Calculated properties

Formula & Symmetry & System & Method & Result \\
\hline
Cs$_{2}$SrSi$_{4}$ & P2$_{1}$3, No. 198 & - & r2SCAN & volume 34.0 Å³/atom \\
HfTi$_{4}$N & C2/c, No. 15 & (100)-oriented surface & r2SCAN & work function 3.74 eV \\
K4Al3Si3O12 & P-43n & - & r2SCAN & calculated band gap 0.00 eV \\
ordered MnGe$_{0.25}$Si$_{0.75}$ & R3, No. 146 & - & r2SCAN & density 6.40 g/cm³; energy above competing phases 70 meV/atom; cohesive energy 4.09 eV/atom; states at Fermi level 0.29 per eV per atom \\
Ba2CuZrN3 & P4mm & - & r2SCAN & calculated least direct gap 0.33 eV \\
SrBiCoSbO$_{6}$ & Pc, No. 7 & - & r²SCAN+U & volume 13.0 Å³/atom \\
CsFeO$_{2}$ & Pna2$_{1}$, No. 33 & - & a learned potential, harmonic, on a structure that the potential relaxed and DFT didn't & lowest optical phonon at Γ (negative if imaginary) by a learned potential -10 cm⁻¹; highest phonon at Γ without the LO shift by a learned potential 817 cm⁻¹; lowest phonon among the waves that double the cell (negative if imaginary) by a learned potential 29 cm⁻¹; top of the phonon spectrum by a learned potential 818 cm⁻¹ \\
ScSn$_{2}$SbS$_{6}$ & P2$_{1}$, No. 4 & - & HSE06+D3 & volume 22.2 Å³/atom \\
Sm$_{2}$Nb$_{2}$O$_{7}$ & R3m, No. 160 & - & r2SCAN & volume 12.8 Å³/atom \\
Bi2TeSe5 & P21/m & - & r²SCAN+rVV10 & volume 29.2 Å³/atom \\
Mn$_{13}$Si$_{11}$N$_{24}$ & P$\bar{4}$, No. 81 & - & r2SCAN & largest atomic moment 3.78 μB; magnetisation 0.07 T; size of the spin polarisation at Fermi level 100 %; lead of parallel spins over the best other order -348 meV per magnetic atom \\
CuZrO3 & P21 & - & r2SCAN & net magnetic moment 0.00 μB/atom \\
MgCuZn$_{3}$ & P1, No. 1 & - & PBEsol & density 6.52 g/cm³; states at Fermi level 0.26 per eV per atom \\
ScCoPd$_{2}$ & P4/mmm, No. 123 & - & PBEsol & density 9.11 g/cm³; energy above competing phases 148 meV/atom; states at Fermi level 1.07 per eV per atom \\
BeAl$_{2}$As$_{2}$Te & P3m1, No. 156 & - & HSE06 & calculated least direct gap 2.77 eV \\
Cr$_{2}$FeP$_{3}$ & P2$_{1}$/c, No. 14 & - & r2SCAN & largest atomic moment 1.85 μB; magnetisation 0.80 T; size of the spin polarisation at Fermi level 63 %; lead of parallel spins over the best other order 9.5 meV per magnetic atom \\